First-principles data

Calculations on the etch step (*N)2(*NH)Si(NH2) + HF(g) + NH3(g) → (*N)(*NH)SiF(NH2) + *NH + NH3(g) (HF breaking the Si-N back bond (to *N), with NH3 as the proton's relay) on a-Si3N4 surface model with 4.3 NH2 sites and 4.3 NH sites per nm² (at the Si that starts bonded to N at 1.71, N at 1.71, N at 1.81 and N at 1.85 Å, whose 1.81 Å bond breaks, 1.16 nm² cell) with RPBE//r2SCAN+rVV10 (remark: r2SCAN+rVV10 missed its lab check on barriers; a lower path may exist; its edge-sharing tetrahedra may be unusually reactive; one patch of a glass that a learned potential made; one site of one small amorphous model; the surface is metastable, as it has a lower form) yield a relative TS energy (separated reactants = 0) of 1.30 eV and a reverse barrier from the adsorbed products of 0.76 eV.

With HSE06 on r2SCAN+rVV10 geometries, we obtain for Na-Ga co-doped wurtzite ZnO with 8.33% Na and 8.33% Ga on the cation sites (stress-free, one quasi-random Zn40Na4Ga4O48 cell, lowest unconstrained path found for polarization reversal in 48 formula units) a computed E_gap (at the transition state) of 2.34 eV.

Calculations on the ligand transfer F* + SiFCl3 → Cl* + SiF2Cl2, which hands Cl to a top Al atom (originally bonded to 3 O and 3 F) on fluorinated α-Al2O3(0001), with 15.3 F per nm² (1.37 nm² cell) with r2SCAN+rVV10 (remark: not checked against measurements; a surface atom is also pulled from its site) yield an energy of the adsorbed product state with respect to the separated reactants of 1.85 eV.

With r2SCAN, we obtain for P diffusion in bulk Ru (remark: this method missed its lab check) an activation energy for diffusion (including any defect formation energy) of 3.62 eV.

With harmonic transition-state theory on rev-vdW-DF2, we obtain for NiCl2* scission to NiCl* + Cl* over Ni-terminated δ-phase Ni2Si (100) (lattice axes b < a < c) carrying 3.8 preadsorbed N(CH3)2 per nm² (1.05 nm² cell) (remark: this method missed its lab check on clean surfaces' barriers; the surface itself rearranges; the layer rearranges into a higher form than its reference, and a lower one may exist) a log10(kf/s⁻¹) at 200 °C of 11.8, a log10(kf/s⁻¹) at 300 °C of 12.0, a log10(kf/s⁻¹) at 400 °C of 12.1 and a log10(sr) at 300 °C, with sr the reactive sticking coefficient without blocking by the layer of 0.0.

Calculations on diffusion of the pair of substitutional P and a vacancy on Al sites along the coincidence interface of Al3Sc(111) with O-terminated α-quartz SiO2(0001) (matched at 3:4 surface cells, rotated by 30°, SiO2 strained by 1.7% and 1.7%) with RPBE (remark: the same calculation in r2SCAN missed its lab check; an idealized interface; a lower structure may exist) yield a segregation energy referenced to the identical defect in bulk Al3Sc (negative values favor segregation) of -2.96 eV.

Calculations on the reaction O-H* + AlMe2Cl → O-AlMe2* + HCl (first ligand exchange) on α-cristobalite SiO2(101) with a single-silanol surface concentration of 4.9 × 10¹⁴ cm⁻² (1.63 nm² cell) with HSE06-D3(BJ)//r2SCAN+rVV10 with a CCSD(T) cluster correction (remark: not checked against measurements) yield a ΔE_ads of the pre-reaction complex (negative when bound) of -1.46 eV, a reaction energy from separated reactants to separated products of -0.88 eV, a pre-desorption reaction energy E_rxn (vs. separated reactants) of -1.25 eV and a volatile by-product desorption energy of 0.37 eV.

Calculations on an O atom (bonded to 2 In and 1 Ga; 3.48 Å from the defect) at interstitial H (charge -1; as H on metal; nearest metals Zn at 1.6 Å, Zn at 1.8 Å, Zn at 2.9 Å, In at 3.3 Å and Ga at 3.5 Å) in amorphous In-Ga-Zn oxide (In:Ga:Zn = 1:2:1) with LAK on r2SCAN geometries (remark: such values missed their lab check; a learned potential made the glass; usually not the lowest form at this charge; includes a lasting rearrangement of the glass) yield a ¹⁷O C_Q of 4.98 MHz.

Calculations on gaseous WBr6 (name: tungsten hexabromide) with CCSD(T)//ωB97X-D3(BJ) (remark: not checked against measurements) yield an IE_v of 9.78 eV, an adiabatic IE with rearrangement upon ionization of 8.83 eV, an EA (vertical) of 4.01 eV, an electron affinity (adiabatic) of 4.25 eV and a vertical detachment energy of the anion of 4.20 eV.

Calculations on a Cu substitutional on Si (Cu(Si)) in β-carborundum (3C polytype, charge +1, spin 1, about C3v symmetry, nucleus: C with 4 Si at 1.89 Å, 4.73 Å from the atom with the most spin, mean of 3 alike) with r2SCAN on HSE06 geometries yield a local spin population from Voronoi analysis of 0.025 electrons.

With rev-vdW-DF2, we obtain for SiH2Cl adsorbed on a silicon-terminated TaSi2(10-12) slab precovered with 15.7 fluorine atoms per nm² (1.53 nm² cell) (remark: the surface itself rearranges; the layer rearranges into a lower form than its reference; the layer has a lower arrangement that the search missed; the search may have missed a lower arrangement of the layer; may include a further rebuilding of the surface) a total net Bader charge summed over the adsorbate atoms of 0.14 e, a ΔΦ_ads of 0.01 eV and a harmonic ν_max of the adsorbate of 2197 cm⁻¹.

With PBEsol ΔSCF on r2SCAN+rVV10 geometries, we obtain for a surface Si atom (bonded to Si and 4 Ti, and to Mo of the adsorbate; 0.1 Å below the adsorbate-free surface's top heavy atom) beside intact adsorbed MoOCl4 on pristine C54 TiSi2(001) (coverage 0.64 per nm²) (remark: its lab check passed, but had no case like this; the thin slab distorts; the surface is metastable, as it has a lower form; partly dissociated, with a bond stretched by over 18%; at best metastable, as a reacted form is lower) a Si 2p3/2 core-level binding energy (CLBE, Fermi-level reference, aligned to one measured peak) of 99.33 eV and a Si 2p3/2 binding energy shift relative to the substrate peak of 0.17 eV.

Calculations on the elementary step CH3CH2OH* → CH3CH2O* + H* on PF3-covered Rh(111) with 3.0 preadsorbed PF3 per nm² (1.01 nm² cell) with optB88-vdW//rev-vdW-DF2 (remark: the same calculation in rev-vdW-DF2 missed its lab check on clean surfaces' barriers) yield an activation energy from the adsorbed reactant of 0.89 eV, an Ea of the reverse step, with the products adsorbed apart as the reference of 1.03 eV and a ΔΔE_TS (covered − clean, each vs. gas phase) of -0.13 eV.

With HSE06-D3(BJ)//r2SCAN+rVV10, we obtain for the etch step (*Ge)GeBr3 → *GeBr + GeBr2(g) (GeBr2 leaving; once the site has reacted with 2 Br2) on Br-terminated Ge(100)-(2×1) (one Br per dimer atom) (1.28 nm² cell) (remark: r2SCAN+rVV10 missed its lab check on barriers; a state is metallic, and so sensitive to the k-mesh; includes the strain of a crowded layer; may include the relief of strain in an etched pit; other bonds change too; the group first parts from its back bond; the path was followed in a higher electronic state) a reverse activation barrier measured from an intermediate state of 1.05 eV.

With r2SCAN+rVV10, we obtain for initially bare Au(100), after adsorbing 3.0 I per nm² (1.34 nm² cell) a back-bond scission count per cell of 0.

With rev-vdW-DF2, we obtain for breakdown of CHCO already adsorbed on Al/Ru-terminated RuAl(110) into CH* and CO* (remark: this method missed its lab check) an activation energy from the adsorbed reactant of 0.40 eV.

Calculations on wurtzite ZnO with Na on 25% of the cation sites and Al on 25% of the cation sites (stress-free, one quasi-random Zn24Na12Al12O48 cell) with HSE06 (remark: not checked against measurements) yield a low-frequency dielectric constant for E ⊥ c, clamped cell of 8.70 and a static dielectric constant along c at fixed strain of 8.67.

With r2SCAN, we obtain for a pair made of an Al substitutional on La and a vacant O site (Al(La)–Va(O)) in hexagonal lanthanum(III) oxide (charge +2, on the O site with 6 La at 2.73 Å and the O site with 4 La at 2.37 to 2.45 Å) (remark: such values missed their lab check, which had only other elements) an initial-state shift in La 3d core-electron binding energy (ΔCEBE) from its perfect-crystal value, for a single atom 2.0 Å from the defect center of 0.19 eV, an initial-state shift in La 3d core-electron binding energy (ΔCEBE) from its perfect-crystal value, for a single atom 2.3 Å from the defect center of 0.21 eV, an initial-state shift in La 3d core-electron binding energy (ΔCEBE) from its perfect-crystal value, for a single atom 2.9 Å from the defect center of 0.09 eV, an initial-state shift in La 3d core-electron binding energy (ΔCEBE) from its perfect-crystal value, for a single atom 3.5 Å from the defect center of 0.25 eV, an initial-state shift in La 3d core-electron binding energy (ΔCEBE) from its perfect-crystal value, for a single atom 3.6 Å from the defect center of 0.44 eV and an initial-state shift in La 3d core-electron binding energy (ΔCEBE) from its perfect-crystal value, for a single atom 3.9 Å from the defect center of 0.43 eV.

Calculations on a hydroxyl's O at interstitial H (charge +1) in a-InGaO (In:Ga = 3:1) with LAK ΔSCF on r2SCAN geometries (remark: a learned potential made the glass; without the cell's charged background, about 0.2 eV higher per unit of positive charge; some sites aren't minima in HSE06; some sites include a lasting rearrangement of the glass) yield a mean O 1s core-level binding-energy shift over 33 sites (relative to the O mean in the defect-free film) of 1.70 eV, an O 1s BE shift vs. the defect-free film's O mean (lowest of 33 sites) of 1.07 eV, a highest O 1s core-level shift among 33 sites, relative to the mean O 1s binding energy of the defect-free film of 2.96 eV, an O 1s XPS binding energy shift from the oxygen average of the defect-free film, mean of the 9 sites coordinated to 2 In and 1 Ga of 1.84 eV, an average O 1s binding energy shift of the 17 O atoms coordinated by 3 In, with respect to the O average in the defect-free film of 1.61 eV and an O 1s XPS binding energy shift from the oxygen average of the defect-free film, mean of the 3 sites coordinated to 1 In and 1 Ga of 1.79 eV.

With PBEsol, we obtain for molybdenum on the Ni sublattice at the Σ3 (112)[1-10] symmetric tilt grain boundary in NiAl with the CsCl structure (1.24 solute atoms per nm²) (remark: not checked against measurements) an E_seg at the most stable site vs. the same site type in bulk NiAl (negative if bound) of -0.33 eV.

With r2SCAN, we obtain for InSb (F-43m) at a substitutional Ge doping level of 9.0×10²⁰ cm⁻³ (In-site dopant fraction x = 6.25%) (periodic array of neutral dopants, at the undoped r2SCAN+rVV10 lattice, no spin-orbit coupling) (remark: not checked against measurements; the doped cell's gap is inverted) a ΔE_VBM (doped minus undoped, host cores aligned) of -0.060 eV, a fraction of spectral weight preserved at the valence band edge of 98 %, a Ge contribution to the valence band maximum of 0.7 %, a change in CBM energy due to doping, with the host atom cores as reference of -0.323 eV, an unfolded weight at the conduction band edge Ec of 86 % and a proportion of the CBM wavefunction residing on Ge of 5.8 %.

With ωB97X-D3(BJ), we obtain for the gas-phase protolysis HfI4 + CH3SH → Hf(CH3S)I3 + HI a first reactant's reacting Hf–I bond length of 2.64 Å, a MBO(Hf–I) for the reacting bond in the first reactant of 1.26, a first reactant's Hirshfeld charge on hafnium of 0.39 e, a r(H-S) for the reacting bond of reactant 2 of 1.34 Å and a Mayer bond order (MBO) of the reactive H–S bond in the second reactant of 0.98.

Calculations on the transition state of the gas-phase oxygen transfer Ru(CO)3 + N2O → RuO(CO)3 + N2 (singlet path) with ωB97X-D3(BJ) (remark: spin-contaminated) yield a bond-breaking N···O distance of 1.58 Å, a Mayer bond order (MBO) of the N–O bond being broken of 0.52, a Ru···O separation in the nascent bond of 2.06 Å and a BO_Mayer(Ru–O) of the forming bond of 0.65.

With HSE06, we obtain for interstitial O near the interface of amorphous ZrO2 on amorphous Al2O3 (5.3 Å into the amorphous ZrO2 from interface 1, bonded to 3 Zr at charge +2, bonded to 3 Zr at charge -2) (remark: one site in one model; its depth differs with its charge; this method missed its lab check) an isotropic O-17 hyperfine coupling constant of the atom with the largest spin density, charge state +1 of -55.6 MHz.

With r2SCAN on r2SCAN+rVV10 geometries, we obtain for a surface Ga atom (bonded to 3 N, and to I of the adsorbate; level with the adsorbate-free surface's top heavy atom) beside reacted SiH2I2 (split into H2ISi (on Ga and N) and I (on Ga)) on bare GaN(10-10) (coverage 1.01 per nm²) (remark: other products may be lower) a ground-state partial charge on Ga from Bader analysis of 1.49 e and a Bader charge of Ga with the core hole (hole charge included) of 1.71 e.

Calculations on the reaction AlH(CH3)2Cl* → AlH(CH3)2* + Cl* on Al/Cu-terminated η2-CuAl(001) (axes b < c < a) with rev-vdW-DF2 (remark: this method missed its lab check) yield an activation energy from the adsorbed reactant of 0.23 eV.

Calculations on HI(ads) on Si-terminated t-MoSi2(112) (I precoverage = 5.6 nm⁻²) (1.24 nm² cell) with rev-vdW-DF2 (remark: the surface itself rearranges; the search may have missed a lower arrangement of the layer) yield a r(I–H) within the adsorbate of 1.64 Å.

Calculations on the 180° ferroelectric domain wall parallel to (010) in the polar orthorhombic (Pca2_1) phase of Hf0.806Ce0.194O2 (with the tetragonal pattern kept and the polar layers in register, one random arrangement of 216 sites) with HSE06 on r2SCAN+rVV10 geometries (remark: not checked against measurements; a layer may have turned towards the monoclinic phase; the walls aren't all flat) yield a wall energy of 174 mJ/m².

Calculations on the gas-phase reaction SiH(CH3)3 + PH3 → CH3Si(CH3)2PH2 + H2 with transition-state theory with Eckart tunneling on r2SCAN-D4//ωB97X-D3(BJ) (remark: the same calculation in ωB97M-V missed its lab check on rates) yield a log₁₀ of the rate coefficient in cm³ molecule⁻¹ s⁻¹ at 100 °C in the high-pressure limit of -44.1, a log₁₀ of the rate coefficient in cm³ molecule⁻¹ s⁻¹ at 200 °C in the high-pressure limit of -37.9, a log₁₀ of the rate coefficient in cm³ molecule⁻¹ s⁻¹ at 300 °C in the high-pressure limit of -33.6 and a log₁₀ of the rate coefficient in cm³ molecule⁻¹ s⁻¹ at 400 °C in the high-pressure limit of -30.5.

With r2SCAN on HSE06 geometries, we obtain for a Pt substitutional on Ti (Pt(Ti)) in rutile (titania) (charge -1, spin 1/2, about D2h symmetry, nucleus: Ti with 6 O at 1.91 to 2.01 Å, 2.95 Å from the atom with the most spin, mean of 2 alike) a local spin population from Voronoi analysis of 0.027 electrons.

With r2SCAN, we obtain for a single interstitial La atom in a-Pd80Si20 (relaxed from the largest voids, mean over sites) (remark: a learned potential made the glass) a net Bader charge on La in the relaxed resting position of 1.53 e, a volume assigned to lanthanum at rest by Bader partitioning of the charge density of 18.5 Å^3, a local magnetic moment of La in the relaxed position of 0 μB and a nearest-neighbour distance from La at its equilibrium position of 2.74 Å.

Calculations on one impact of a neutral 25 eV Ar atom on clean W(110) dosed with 7.1 Cl atoms per nm² (incident along the normal, aimed at a point 0.1 Å from the highest atom, which is Cl, on a line that passes 0.08 Å from Cl 1.9 Å above the top and 1.30 Å from W 0.1 Å below the top, slab at 0 K) with r2SCAN molecular dynamics (remark: one trajectory, not a mean) yield a kinetic energy of the retained atoms at the end of the 459 fs run of 7.27 eV, a change in potential energy ΔU at the end of the trajectory, t = 459 fs of 8.01 eV and a time-integrated power lost through damping to the surrounding solid at the end of the 459 fs trajectory of 8.01 eV.